- orthorhombic Sr2HgAsP (Cmc21): r2SCAN+rVV10 shifted to the HSE06 gap theoretical offset of the absorption onset above the band gap 0.23 eV, direct absorption onset at α = 10 μm⁻¹ 1.92 eV, direct absorption coefficient at 589 nm 12 per μm, theoretical maximum power conversion efficiency of a 0.5 μm thick solar cell from direct absorption 23.6 %
- Mg3PdGa3 (C2/m): r²SCAN electric field gradient V_zz at Pd -5.61 ×10²¹ V/m², quadrupole asymmetry parameter for palladium 0.72, Pd quadrupolar coupling constant C_Q (absolute value) 89.6 MHz, highest NQR transition frequency for Pd 24.8 MHz
- hexagonal HfZr2Zn6 (P6/mmm): r²SCAN formation energy per atom -0.33 eV/atom
- Hf2FeZn (P4/mmm): r²SCAN d(log moment)/d(log volume) 2.22, bulk modulus under hydrostatic loading 127 GPa